compound & symmetry & method & result \\
\hline
Sc3TiCo2 & Cmcm & r2SCAN & maximum ρλ over the transport axes 23.6 ×10⁻¹⁶ Ω m²; current spin polarization -25 % \\
La₆Ge₂PSe₃ & C2/m & r²SCAN+rVV10 & maximum ρλ over the transport axes 48.9 ×10⁻¹⁶ Ω m² \\
VFe₂Pt₆ & Fmmm & r2SCAN & maximum ρλ over the transport axes 21.5 ×10⁻¹⁶ Ω m²; current spin polarization 28 % \\
Ti₅As₂S & Pbam & r2SCAN & maximum ρλ over the transport axes 27.7 ×10⁻¹⁶ Ω m² \\
Hf₄ON & I4₁md & r2SCAN & maximum ρλ over the transport axes 27.2 ×10⁻¹⁶ Ω m² \\
Mg₂PtGa₂ & C2/m & r2SCAN & maximum ρλ over the transport axes 20.7 ×10⁻¹⁶ Ω m² \\
Dy2B4C & Immm & r2SCAN & maximum ρλ over the transport axes 22.6 ×10⁻¹⁶ Ω m² \\
TiTa2W8 & C2/m & r2SCAN & maximum ρλ over the transport axes 12.4 ×10⁻¹⁶ Ω m² \\
La2Si & C2/m & r2SCAN & maximum ρλ over the transport axes 165 ×10⁻¹⁶ Ω m² \\
Ca8Sb5Te & I-4 & r²SCAN+rVV10 & maximum ρλ over the transport axes 53.4 ×10⁻¹⁶ Ω m² \\
Zr₂Pd₉Te & P4/mmm & r2SCAN & maximum ρλ over the transport axes 46.5 ×10⁻¹⁶ Ω m² \\
FeNi6Cu & P-6m2 & r2SCAN & maximum ρλ over the transport axes 9.23 ×10⁻¹⁶ Ω m²; current spin polarization 68 % \\